First-principles data

GaAl$_{4}$N$_{2}$As$_{3}$ (space group R3m, #160) by PET-OMAD-S (machine-learned potential) → wavenumber of the lowest-lying optical phonon at the Brillouin zone centre (negative if imaginary) 46.70 cm-1
Sc$_{2}$TaRh$_{9}$ (space group P4/mmm, #123), v$_\text{Rh}^{0}$ defect (site 1 of 4), 48 atoms/cell by PBEsol → density of states within about 0.4 eV of the Fermi energy 0.928 states/eV per atom
Co2Pt2NiAl, (110) film, about 8 Å thick by r²SCAN → density of states within about 0.2 eV of the Fermi energy 0.723 states/eV per atom, spin polarisation of the electronic states near the Fermi level -38.99 %, maximum local spin moment 2.281 μB
β-Si$_{3}$N$_{4}$, Pd$_\text{Si}$ defect, sublattice concentration 1/18 by r²SCAN → substitutional energy 8.96 eV
Ag2ZnSnS4 (space group I-42m), Gd substituting for Ag, 1 in 8 by r2SCAN0 (remark: doubtful) → total magnetization of the cell 6.5 μB, maximum local spin moment 6.845 μB
Mg$_{8}$Ag$_{6}$Sn, (10$\bar{1}$1) thin film, around 13 Å in thickness, indices relative to the ordered structure's axes, outermost Ag exchanged for Li by HSE12s → density of states within about 0.2 eV of the Fermi energy 0.354 states/eV per atom
Be$_{2}$Cl$_{3}$I (space group Cm, #8), I$_\text{Cl}^{0}$ defect (site 2 of 3), 36 atoms/cell by HSE06+D3 → average outward displacement of the defect's nearest neighbors 0.029 angstrom, greatest distance moved by any host atom 0.187 angstrom
Y$_{5}$Sc$_{3}$ (space group P4mm, #99), Sc$_\text{Y}^{0}$ defect (site 2 of 4), Y-rich case, periodic cell with 32 atoms by PBEsol → formation enthalpy -0.07 eV
Ba$_{3}$LaO$_{4}$ (space group C2/m, #12) by PBEsol (remark: without LO-TO splitting) → highest phonon wavenumber at q = 0 (without LO–TO splitting) 363 cm-1
ZrCuGe$_{2}$ (space group P4/nmm, #129), Ag$_\text{Cu}$ defect, sublattice concentration 1/8 by HSE06 → density of states within about 0.4 eV of the Fermi energy 0.323 states/eV per atom
In4Al3P3As4 (space group Cm), Si substituting for Al (site 2 of 3), 1 in 9 by r²SCAN (remark: doubtful) → substitutional energy 2.15 eV
Mg$_{5}$Al$_{9}$ (space group R$\bar{3}$m, #166), Zn$_\text{Al}$ defect (site 1 of 3), sublattice concentration 1/36 by PBEsol → substitutional energy -0.17 eV
SrIrZn$_{2}$ (space group R$\bar{3}$m, #166), (10$\bar{1}$0) surface plane, 9.9 Å thick film by PBEsol → electron work function 3.55 eV
Zr$_{3}$Co$_{2}$Ga$_{4}$ (space group P$\bar{6}$, #174), Co$_\text{Ga}^{0}$ defect (12-fold site), 27-atom cell, chemical potentials of the pure elements by r²SCAN (remark: doubtful: the cells may be in different spin or electronic states, so their differences needn't come from the stated change) → formation enthalpy 1.07 eV
Sc$_{2}$HfPd$_{3}$Ge$_{3}$ (space group Amm2, #38), (010) surface plane, 11.6 Å thick film by vdW-DF3-opt2 → calculated energy band gap 0.00 eV
PrAgSb$_{2}$ (space group P4/nmm, #129), (100) surface plane, 4.3 Å thick film by optB86b-vdW+U+SOC → density of states within about 0.2 eV of the Fermi energy 0.559 states/eV per atom, maximum local spin moment 1.924 μB, maximum on-site orbital magnetic moment (absolute value) 1.208 μB
Mg4Au2Sn (space group R-3m), (0001) surface, 7.7 Å film by WC → density of states within about 0.2 eV of the Fermi energy 0.285 states/eV per atom
LaCuNiGe$_{2}$ (space group P4/nmm, #129), (100) surface plane, 4.2 Å thick film by vdW-DF2 → electron work function 3.30 eV
CdHg$_{3}$Te$_{4}$ (space group I$\bar{4}$2m, #121) by PBEsol → average volume per atom 34.5 Å3/atom
Ca2Nb2O7 (space group C2/m) by r2SCAN+rVV10 (remark: doubtful) → conduction-band effective mass 2.70 m_0
HgInPSe (space group R3m, #160) by PBEsol → shear modulus (VRH average) 22.44 GPa, E$_{Hill}$ 59.72 GPa, elastic stiffness c11 91.07 GPa, elastic stiffness c12 40.18 GPa, elastic stiffness c13 39.62 GPa, elastic stiffness c33 109.3 GPa
L21 TiPd$_{2}$Sn, Ag$_\text{Pd}$ defect, sublattice concentration 1/16 by r2SCAN+rVV10 → density of states within about 0.4 eV of the Fermi energy 0.572 states/eV per atom
SnS (space group P4/nmm) by LDA → calculated energy band gap 0.00 eV; vs measured: SnS (phase not stated): band gap 1.1 eV (indirect, bulk)
Sc$_{2}$CuS (space group Cmcm, #63), (110) surface plane, 10.5 Å thick film by MS-B86bl → electron work function 2.78 eV